First-principles data

rutile stannic oxide, oxygen vacancy (V_O), charge +1, spin 1/2, about C2v symmetry, nucleus: Sn with 6 O at 2.06 to 2.08 Å, 3.76 Å from the atom with the most spin, mean of 2 alike by PBEsol on HSE06 geometries (remark: the isotropic part lacks core polarization) => isotropic ¹¹⁹Sn hyperfine coupling constant A_iso -288 MHz, axial hyperfine parameter b(¹¹⁹Sn) in A∥ = a + 2b -0.70 MHz